surface decomposition of SiHI3* to SiHI2* + I* on the Si termination of NiSi2(111)
functional: r2SCAN+rVV10//rev-vdW-DF2
remark: the same calculation in rev-vdW-DF2 missed its lab check; the saddle is mainly another motion than the bond's breaking
activation energy from the adsorbed reactant: 0.37 eV
E_TS − E(gas-phase reactant): -0.32 eV

the reaction C2H6* → 2 CH3* on Al-terminated γ-TiAl(110)
functional: optB88-vdW//rev-vdW-DF2
remark: the same calculation in rev-vdW-DF2 missed its lab check
activation energy from the adsorbed reactant: 2.82 eV
E_TS − E(gas-phase reactant): 2.58 eV

the reaction CHOH* → COH* + H* on Si-terminated C49-TiSi2(021) (axes a < c < b)
functional: r2SCAN+rVV10//rev-vdW-DF2
remark: the same calculation in rev-vdW-DF2 missed its lab check
activation energy from the adsorbed reactant: 0.93 eV

the reaction Si2H6* → SiH3SiH2* + H* on Mo(110) precovered with 5.3 Cl per nm², 1.12 nm² cell
functional: optB88-vdW//rev-vdW-DF2
remark: the same calculation in rev-vdW-DF2 missed its lab check on clean surfaces' barriers; an adsorbate has partly split; it may split as it lands; the top lies below the separated reactants or products
activation energy from the adsorbed reactant: 0.07 eV